Simulation summary

evGW@r²SCAN gives tricalcium diarsenide (Ca$_{3}$As$_{2}$) (space group P6$_{3}$/mmc) a theoretical direct gap E$_{g}$,dir of 2.915 eV and a median energy of optical transitions of 5.659 eV.